According to HSE, MgHgTe2 in Pmn21 has a calculated bandgap of 1.07 eV. According to LDA+SOC, MgGeSb2 in I-42d (at 1.5 GPa) has a calculated bandgap of 0.32 eV. At the LAK level, Ba2Sc2O5 in P4/mmm shows a calculated bandgap of 1.89 eV. According to HSE12, BaAg2S2 in P-3m1 has a calculated bandgap of 2.30 eV. At the revTPSS level, CaNiCuSi in P63mc shows a calculated bandgap of 0.00 eV. According to DFT-LDA, silicon monotelluride in Cmc21 has a calculated bandgap of 0.29 eV. Experiment gives SiTe (amorphous) an optical gap of 1.24 eV (mobility edge to mobility edge transition, pump-probe reflectivity). At the HSEsol level, RbPS3 in Immm shows a calculated bandgap of 2.64 eV. According to HSE12s, In2Al3AsBi4 in R3m has a calculated bandgap of 0.00 eV. According to r²SCAN+D3(BJ), SbN2Se2 in C2/m has a calculated bandgap of 0.00 eV. At the HSE12s level, PdNiGe in P4/nmm ((110) in-plane biaxial strain of -0.75%) shows a calculated bandgap of 0.00 eV. According to rVV10, WVTe4 in P-6m2 has a calculated bandgap of 0.00 eV. At the HSE12 level, Au3Zn in P4/mmm shows a calculated bandgap of 0.00 eV. At the HSE06+D3 level, InSiS3 in P-31m shows a calculated bandgap of 2.32 eV. According to DD-RSH-CAM, ScZn2SbO6 in R3 (+3.6% uniaxial strain along [0001], other dimensions held) has a calculated bandgap of 5.62 eV. At the r²SCAN level, CaSr4 in R-3m (in the unit cell of BaSr4) shows a calculated bandgap of 0.00 eV. At the HSE level, wurtzite indium antimonide in P63mc ((0001) plane strained biaxially by -4.5%, remaining dimensions unchanged) shows a calculated bandgap of 0.67 eV. As measured, unstrained InSb (sphalerite, F-43m) has a band gap of 0.18 eV (at Γ). According to GGA-PBEsol, Co5Ni in P4/mmm (on the lattice of Rh5Ni) has a calculated bandgap of 0.00 eV. According to HSE, Ir2Ni in P-3m1 (+2% uniaxial strain along [11-20]) has a calculated bandgap of 0.00 eV. At the HSE level, Cd3Pb2STe4 in R3m shows a calculated bandgap of 1.17 eV. According to optB88-vdW, Ba2NCl in R-3m has a calculated bandgap of 1.02 eV. According to B1WC, potassium diiodoaurate in C2/m (in the unit cell of TlAuI2) has a calculated bandgap of 3.41 eV. At the SOGGA11-X level, AgAuCl4 in C2/c shows a calculated bandgap of 3.79 eV. According to r²SCAN+D4, K2Na2OSe in P4mm ((100) in-plane biaxial strain of -0.8%) has a calculated bandgap of 2.41 eV. At the rVV10 level, MnGe2I6 in C2/m shows a calculated bandgap of 1.35 eV.